Calculated properties

1. β-gallium(III) oxide, oxygen-site sulfur paired with an oxygen-site vacancy (S_O–V_O), at O sites with 3 Ga neighbors (average 1.91 Å) and 4 Ga neighbors (average 2.01 Å), spin moment 1 μB in the +3 charge state and 0 μB in the +2 charge state: HSE06 hybrid DFT (remark: one charge is never the lowest (negative U); the same atoms are lower as another defect; the pair isn't bound at some charges; the host also self-traps holes; such barriers missed their lab check, and real ones can be far lower) height of the crossing point above the initial-state minimum in the configuration coordinate diagram, hole capture at q = +2 0.11 eV, Marcus barrier for valence-band hole capture by the +2 charge state 0.12 eV
2. monoclinic hafnia in #14, oxygen-site carbon paired with hafnium-site silicon (C_O–Si_Hf), at the O site with 4 Hf neighbors (average distance 2.20 Å), spin moment 1 μB in the +1 charge state and 0 μB in the 0 charge state: HISS (remark: it has rearranged away from the named sites; one charge is never the lowest (negative U); the host also self-traps holes; such barriers missed their lab check, and real ones can be far lower) height of the crossing point above the initial-state minimum in the configuration coordinate diagram, hole capture at q = 0 1.72 eV, Marcus barrier for valence-band hole capture by the 0 charge state 1.80 eV
3. 4H-silicon carbide, carbon-site phosphorus paired with a native carbon interstitial (P_C–C_i), hexagonal C site, spin moment 0 μB in charge state +1 and 1 μB in charge state 0: DD-r²SCAN (remark: may be a broken-symmetry spin state; it has rearranged away from the named sites; the carrier moves to other atoms on the way, and a lower barrier may exist; such barriers missed their lab check, and real ones can be far lower) height of the crossing point above the initial-state minimum in the configuration coordinate diagram, hole capture at q = 0 1.31 eV
4. anatase titania, titanium-site scandium (Sc_Ti), total magnetic moment 0 μB for q = +1 and 1 μB for q = 0: HSE06 hybrid DFT (remark: the same atoms are lower as another defect; the spin is unsure; may be a broken-symmetry spin state; the carrier's state changes on the way, so the curve is extrapolated; from an extrapolated curve; such barriers missed their lab check, and real ones can be far lower) classical electron capture barrier at charge +1 from the configuration coordinate diagram 0.41 eV, activation barrier for capture of an electron at charge +1, Marcus model 0.54 eV
5. monoclinic ZrO2 in P21/c, interstitial C, net spin 1 μB at charge +3 and 0 μB at charge +2, in a metastable form at charge +2: r2SCAN meta-GGA (remark: one charge is never the lowest (negative U); such barriers missed their lab check, and real ones can be far lower) classical electron capture barrier at charge +3 from the configuration coordinate diagram 0.15 eV, activation barrier for capture of an electron at charge +3, Marcus model 0.07 eV
6. α-gallium(III) nitride, gallium-site magnesium paired with a gallium-site vacancy (Mg_Ga–V_Ga), spin-polarized, total moment 2 μB at charge state 0 and 3 μB at charge state -1, not the lowest-energy structure but a metastable one at charge state 0: r2SCAN meta-GGA (remark: may be a broken-symmetry spin state; the spin is unsure; such barriers missed their lab check, and real ones can be far lower) classical electron capture barrier at charge 0 from the configuration coordinate diagram 2.36 eV, activation barrier for capture of an electron at charge 0, Marcus model 2.17 eV, Marcus barrier for valence-band hole capture by the -1 charge state 0.01 eV
7. sapphire (aluminum oxide), aluminum-site nickel (Ni_Al), total magnetic moment 0 μB for q = +1 and 1 μB for q = 0: HSE06 hybrid DFT (remark: such barriers missed their lab check, and real ones can be far lower) height of the crossing point above the initial-state minimum in the configuration coordinate diagram, hole capture at q = 0 0.03 eV, Marcus barrier for valence-band hole capture by the 0 charge state 0.02 eV
8. beta-silicon nitride, silicon-site hafnium paired with oxygen at an interstitial site (Hf_Si–O_i), spin-polarized, total moment 1 μB at charge state -1 and 0 μB at charge state -2, not the lowest-energy structure but a metastable one at charge state -1: HSE06 hybrid DFT (remark: one charge is never the lowest (negative U); such barriers missed their lab check, and real ones can be far lower) classical electron capture barrier at charge -1 from the configuration coordinate diagram 2.17 eV, activation barrier for capture of an electron at charge -1, Marcus model 2.43 eV, Marcus barrier for valence-band hole capture by the -2 charge state 0.25 eV
9. IGZO in #10, indium-site tungsten paired with a native oxygen interstitial (W_In–O_i), ordered-cation cell, In site, coordination number 6 (O), d_avg = 2.19 Å, M = 0 μB (q = +3), M = 1 μB (q = +2), metastable at q = +3: r2SCAN meta-GGA (remark: one charge is never the lowest (negative U); the carrier changes its orbital on the way; from an extrapolated curve; such barriers missed their lab check, and real ones can be far lower) classical electron capture barrier at charge +3 from the configuration coordinate diagram 0.15 eV, activation barrier for capture of an electron at charge +3, Marcus model 0.15 eV, Marcus barrier for valence-band hole capture by the +2 charge state 0.31 eV